Calculated properties

GGA-PBEsol gives HfSnO4 [P-421m] a ΔH_f of -2.59 eV/atom.